crystal & case & theory & shortest Ta-F distance (center to ligand) [Å] & longest Ta-F distance (center to ligand) [Å] & Ta-N distance [Å] & smallest F-Ta-F angle [degrees] & largest F-Ta-F angle [degrees] & smallest F-Ta-N angle [degrees] \\
\hline
gaseous TaF5(NMe3) & name: pentafluoro(trimethylamine)tantalum & ωB97X-D3(BJ) & 1.862 & 1.893 & 2.357 & 88 & 166 & 81 \\